Simulation summary

| Crystal | Space group | Case | Theory | Remark | Result |
|---|---|---|---|---|---|
| Al$_3$Ti | I4/mmm, No. 139 | Cr diffusion via vacancies, Cr substituting for Al together with an Al vacancy as the initial state, whose lowest-energy solute-vacancy complex places Cr on an Ti site | RPBE on r2SCAN geometries | not checked against measurements; the host rearranges differently round the pair and the lone vacancy | vacancy–solute binding energy, positive for attraction 0.35 eV |
| surface reaction cyclo[C(CCH$_3$)CHCHCHCH](ads) → cyclo[C(CCH$_2$)CHCHCHCH](ads) + H(ads) on CoSi$_2$(110) with mixed Co/Si termination | - | - | harmonic transition-state theory on r2SCAN+rVV10//rev-vdW-DF2 | the same calculation in rev-vdW-DF2 missed its lab check on barriers | log10 of the reverse reaction rate per site in s⁻¹ at unit coverages and 300 °C 10.5 |
| In(C$_2$H$_4$NO$_2$)$_2$(H$_2$O)$_2$+ + C$_2$H$_4$NO$_2$- = In(C$_2$H$_4$NO$_2$)$_3$ + 2 H$_2$O (in aqueous solution) | - | ligand, in any protonation state: glycinate | PBE0-D3(BJ)/SMD//B3LYP-D4 with 12 explicit outer waters | the same calculation in ωB97M-V/SMD missed its lab check; the method's mean absolute error on like measurements is 3.3 log units | log10 of the stability constant at 25 °C 6.3 |
| amorphous In-Ga-O with In:Ga = 2:1 | - | Ga atom (bonded to 5 O at 1.88 to 2.11 Å), pristine structure from quench run 6 | r2SCAN with semicore states | such values missed their lab check; a learned potential made the glass | C_Q (e²qQ/h) of ⁷¹Ga -20.7 MHz |
| OH-terminated α-cristobalite SiO$_2$(101) with 4.9 single Si-OH groups per nm² | - | band of the C-C stretch of CH3 bonded to C (one mode per cell) at the reacting site after the step O-SiMe3* + AlMe2(OiPr) → O-AlMe(OiPr)* + SiMe4 (earlier: SiMe3(NMe2) binds at O-H and loses NMe2 as HNMe2), A$_{cell}$ = 1.6 nm² | PBEsol | the product may have lower forms | mean length of the bonds involved in the stretch 1.517 Å |
| ligand redistribution Mo(CH$_3$)$_2$Cl$_2$(g) + Al(CH$_3$)$_3$(g) → Mo(CH$_3$)$_3$Cl(g) + Al(CH$_3$)$_2$Cl(g) | - | - | ωB97X-D3(BJ) | - | internuclear separation of the reacting Mo–Cl bond in the first reactant 2.25 Å; BO_Mayer(Mo–Cl) of the reacting bond in reactant 1 1.04; Hirshfeld stockholder charge of the first reactant's molybdenum atom 0.64 e; bond distance d(Al–C) (reactant 2, reacting bond) 1.96 Å; Mayer bond order of the second reactant's reacting aluminum–carbon bond 1.05; Al Hirshfeld charge (reactant 2) 0.59 e |
| amorphous Ga$_2$O$_3$ network | - | reaction Ga-O + HBr → Ga-Br + H-O of one molecule with one Ga-O bond, for one representative 1.84 Å Ga–O bond, attacked Ga coordinated by 4 O, leaving O by 3 Ga, at 114° and 114° to the breaking bond | r2SCAN+rVV10 | a learned potential made the glass; other bonds change too; the molecule falls apart with no barrier; the attacked bond doesn't fully break; includes a lasting rearrangement of the glass | zero-point vibrational energy correction to the reaction energy (isolated molecule and bare glass as reactants) 0.17 eV |
| otherwise adsorbate-free GaSb(110) surface | - | reaction PH3(g) + Cl* → PH2* + HCl(g) (exchange with a surface group; the molecule's H atom bonds to the surface group's Cl atom, and the rest of the molecule stays on the surface) at a surface Ga atom, adjacent Sb-H group, surface supercell of 1.58 nm² | r2SCAN+rVV10 | the saddle may be that of another motion | d(H–Cl) at the TS (bond formed) 1.32 Å; transition-state interatomic distance of the P–H bond broken in the reaction 2.92 Å; transition-state interatomic distance of the Ga–Cl bond broken in the reaction 2.72 Å; lower bound on the size of the imaginary frequency along the reaction coordinate at the TS 222 cm^-1 |
| SiO$_2$/Si$_{0.25}$Ge$_{0.75}$(001) stack (unstrained substrate) | - | Ge atom (bonded to 1 Si at 2.40 Å and 2 Ge at 2.52 to 2.54 Å; 0.0 Å from the defect's centre; 0.3 Å into the Si0.25Ge0.75 from the interface) at a Ge dangling bond (backed by two Ge and one Si) (charge -1; 0.3 Å into the Si0.25Ge0.75 from the interface) in a stack | PBEsol ΔSCF on HSE06 geometries | atoms' shifts narrowly missed their lab check; one small model of the interface; the alloy is an ordered stand-in | Ge 2p core-level shift relative to the same atom in the defect-free structure -1.21 eV; initial-state part of the defect-induced Ge 2p BE shift (same atom, with vs. without the defect) -1.12 eV; screening part of the defect-induced Ge 2p core-level shift (same atom, with vs. without the defect) -0.09 eV |
| AlNi | Pm$\bar{3}$m, No. 221 | kink in the [1$\bar{1}$1]-directed step bounding the (110) terrace, unreconstructed stepped (10 7 $\bar{2}$) surface, kink–kink distance 11.6 Å, terrace width 8.5 Å, kink deficient in aluminum by 0.5 atoms with respect to bulk and terrace stoichiometry, the Ni atom having 9 neighbours inside 2.98 Å | PBEsol | - | outward relaxation perpendicular to the vicinal surface relative to the bulk-terminated position -0.17 Å; mean bond-length relaxation (d − d$_{bulk}$)/d$_{bulk}$ -2.3 %; centre of the occupied d band (ε$_d$ − E$_F$) -1.75 eV |
| BN | F-43m | C on N's site, net spin 1 μB at charge 0 and 0 μB at charge -1 | r2SCAN | from an extrapolated curve; such barriers missed their lab check, and real ones can be far lower | ΔE$_b$ for hole capture, q = -1 (classical, from potential energy curves along the configuration coordinate) 0.01 eV; Marcus-theory energy barrier to hole capture, initial charge -1 0.00 eV |
| cleavage of the Si–H bond in SiH(SiH$_3$)F-H (Si cluster model) by aqueous HF$_2$⁻ | - | microsolvated by 3 extra waters, 1 mol/L etchant, associative route | PBE0-D3(BJ)/SMD//B3LYP-D4 | this method missed its lab check | ΔG$_{RC}$ relative to isolated reactants (T = 25 °C) 24.9 kJ/mol; free energy ΔG of the reaction intermediate referenced to infinitely separated reactants (adduct, 25 °C) 13.7 kJ/mol; Gibbs energy of the second transition state relative to the separated reactants (Si-O forms, Si-H breaks and H transfer, 25 °C) 51.7 kJ/mol; product-complex free energy at 25 °C, referenced to the free reactants -75.2 kJ/mol |